Simulation summary

* freestanding (112)-oriented tetragonal HfO$_2$ (P42/nmc) thin film with a thickness of 8 cation layers, Miller indices referred to a 3.6 × 3.6 × 5.2 Å cell, 1 HCl adsorbed per 36 Å² surface cell on each side: one-shot HSE06 on r2SCAN+rVV10 orbitals and geometries (remark: not checked against measurements; it may have no barrier to the lower form; only metastable) surface energy (mean of both faces, relative to the crystal and free HCl at 0 K) 0.47 J/m2, energy relative to the bulk monoclinic (P21/c) phase and free HCl at 0 K 288.1 meV per cation, energy change from the bare film (per HCl taken up, negative if favorable) -2.782 eV
* a free-standing (011) film of 8 cation layers cut from monoclinic (P21/c) ZrO2, with 2 × (O replaced by 2 F) on each face per 38 Å² cell: PBEsol on r2SCAN+rVV10 geometries (remark: not checked against measurements) surface energy (mean of both faces, relative to the crystal and free HF and H2O at 0 K) -0.46 J/m2, energy relative to the bulk monoclinic (P21/c) phase and free HF and H2O at 0 K -134.6 meV per cation, energy change from the bare film (per O replaced by 2 F, taking up HF and giving off H2O, negative if favorable) -2.302 eV, magnitude of the difference between its faces' vacuum levels 0.01 eV
* a free-standing (110) film of 8 cation layers cut from polar orthorhombic (Pca21) Hf0.5Zr0.5O2, polar axis c, Hf and Zr in alternate planes, with 3 HCl taken up on each face per 37 Å² cell: one-shot HSE06 on r2SCAN+rVV10 orbitals and geometries (remark: not checked against measurements) surface energy (mean of both faces, relative to the crystal and free HCl at 0 K) -0.24 J/m2, energy relative to the bulk monoclinic (P21/c) phase and free HCl at 0 K -3.1 meV per cation, energy of the crystal that it was cut from relative to the bulk monoclinic (P21/c) phase 66.7 meV per cation, energy change from the bare film (per HCl taken up, negative if favorable) -1.406 eV
* VSi2 (space group P6222), (10-11) surface, outer planes as cut: VSi/V/VSi/Si at depths of 0.0/0.6/1.1/1.7 Å: RPBE//rev-vdW-DF2 (remark: not checked against measurements) surface energy (at mid-range chemical potentials) 2.44 J/m2